Calculated properties

When BaAu2Ga [R-3m] (on the lattice of BaCu2Ga) is calculated with r2SCAN (remark: doubtful), the ħω_p,c is 2.965 eV. When Y2SnN2 [I4/mmm] is calculated with PBEsol (remark: doubtful), the ħω_p,c is 1.700 eV and the directionally averaged resistivity–mean free path product is 24.03 10⁻¹⁶ Ω m². We ran PBEsol on CaPtN [P42/mmc] (remark: doubtful: two programs disagree under PBEsol) and found that its ħω_p,c is 1.024 eV and its (ρλ)_c is 228.5 10⁻¹⁶ Ω m². We ran PBEsol on YTiCu2 [P4/mmm] (constrained to the YTiRu2 lattice) and found that its ħω_p,c is 3.505 eV, its directionally averaged resistivity–mean free path product is 9.977 10⁻¹⁶ Ω m², its ρλ perpendicular to the c-axis is 8.654 10⁻¹⁶ Ω m² and its (ρλ)_c is 14.37 10⁻¹⁶ Ω m². When SrNiGe [P4/nmm] is calculated with r2SCAN (remark: doubtful), the ħω_p,c is 2.518 eV. When NbZr2Zn3 [P4/mmm] is calculated with r2SCAN (remark: doubtful: two programs disagree under PBEsol), the ħω_p,c is 2.036 eV and the (ρλ)_c is 33.39 10⁻¹⁶ Ω m². When SrLaZn2Sb2 [P-3m1] is calculated with PBEsol (remark: doubtful), the ħω_p,c is 3.382 eV and the (ρλ)_c is 18.58 10⁻¹⁶ Ω m². We ran PBEsol on La2InCuSi2 [P-6m2] (constrained to the La2AgCuSi2 lattice) (remark: doubtful) and found that its ħω_p,c is 2.517 eV and its (ρλ)_c is 17.22 10⁻¹⁶ Ω m². We ran PBEsol on HfNi2Cu [I-4m2] (remark: doubtful) and found that its ħω_p,c is 3.432 eV. We ran PBEsol on La2AgCuSi2 [P-6m2] (remark: doubtful: two programs disagree under PBEsol) and found that its ħω_p,c is 0.890 eV and its (ρλ)_c is 157.6 10⁻¹⁶ Ω m². When Mg2TiCd [P4/mmm] is calculated with r2SCAN (remark: not the ground state), the ħω_p,c is 4.366 eV, the directionally averaged resistivity–mean free path product is 15.03 10⁻¹⁶ Ω m², the ρλ perpendicular to the c-axis is 13.70 10⁻¹⁶ Ω m² and the (ρλ)_c is 18.64 10⁻¹⁶ Ω m². When Ba2Zn2GeSn [P-6m2] is calculated with r2SCAN (remark: doubtful), the ħω_p,c is 0.997 eV. When BaLa [P-6m2] (constrained to the BaSr lattice) is calculated with PBEsol (remark: doubtful), the ħω_p,c is 2.440 eV. When PtRh2 [P-3m1] (on the lattice of PtPd2) is calculated with PBEsol (remark: doubtful), the ħω_p,c is 7.390 eV. We ran r2SCAN on Pt5Al [P4/mmm] (remark: doubtful) and found that its ħω_p,c is 4.853 eV. When strontium monosilicide (SrSi) [R-3m] (constrained to the SrAl lattice) is calculated with PBEsol (remark: doubtful), the ħω_p,c is 1.879 eV. We ran r2SCAN on ordered Zr0.5Ti0.5GeSb [P4mm] (remark: doubtful) and found that its ħω_p,c is 2.236 eV and its (ρλ)_c is 57.59 10⁻¹⁶ Ω m². When Rh2CuAl [P4/mmm] is calculated with PBEsol, the ħω_p,c is 5.112 eV, the directionally averaged resistivity–mean free path product is 7.912 10⁻¹⁶ Ω m², the ρλ perpendicular to the c-axis is 8.397 10⁻¹⁶ Ω m², the (ρλ)_c is 7.094 10⁻¹⁶ Ω m², the ν (Hill average) is 0.321 and the polycrystalline longitudinal sound velocity is 5.910 km s⁻¹. We ran PBEsol on NbTiZnIn [P4mm] (on the lattice of HfTiZnIn) (remark: doubtful) and found that its ħω_p,c is 1.954 eV. When YTi2Ge2 [I4/mmm] is calculated with PBEsol (remark: doubtful), the ħω_p,c is 4.415 eV. When SrPtZn2 [R3m] is calculated with PBEsol (remark: doubtful), the ħω_p,c is 3.473 eV and the (ρλ)_c is 21.67 10⁻¹⁶ Ω m². When SrLa3Zn2 [P4/mmm] is calculated with r2SCAN (remark: doubtful), the ħω_p,c is 2.133 eV. When VZn2 [P6/mmm] (constrained to the VCu2 lattice) is calculated with PBEsol, the ħω_p,c is 7.648 eV, the directionally averaged resistivity–mean free path product is 6.386 10⁻¹⁶ Ω m², the ρλ perpendicular to the c-axis is 10.44 10⁻¹⁶ Ω m² and the (ρλ)_c is 3.595 10⁻¹⁶ Ω m². We ran r2SCAN on AgPt [P4/nmm] (constrained to the RuPt lattice) (remark: doubtful) and found that its ħω_p,c is 4.957 eV. When Ba2SrNa [P4mm] is calculated with PBEsol (remark: doubtful), the ħω_p,c is 1.677 eV.